Simulation summary

PBEsol gives Rb2InBiBr5Cl (P1) an atomic volume of 38 Å³ per atom.
vdW-DF-cx gives In2AsPSe8 (P1) a theoretical lowest direct bandgap of 0.552 eV.
r2SCAN gives Zr2GaN (R-3m) an atomic volume of 16 Å³ per atom.
r2SCAN+SOC predicts that Ta3Nb2W (Cmmm) has a near-Fermi-level density of states (DOS, window half-width ≈ 0.2 eV) of 1.163 states/eV per atom.
GW (G₀W₀@r2SCAN) predicts that MgHg2ZnTe4 (P3m1) (sheared by +3.38% between the [11-20] and [0001] axes) has a theoretical lowest direct bandgap of 0.836 eV.
PBEsol gives Ag2AlBS4 (I-4) (+0.75% biaxial strain parallel to (001)) a strain-induced change in total energy of 0.531 meV per atom and an average of the two in-plane principal stresses (tension taken as positive) of 0.622 GPa.
rVV10 gives Ti3S3Se2Te (R3) (at p = 1 GPa) a lowest zone-centre optic mode frequency (negative when imaginary) of 97.33 cm-1.
PET-MAD-S 1.6 (machine-learned potential) gives Pb2CdSn2S5 (R-3m) (-1.5% biaxial strain parallel to (0001)) an atomic volume of 24 Å³ per atom.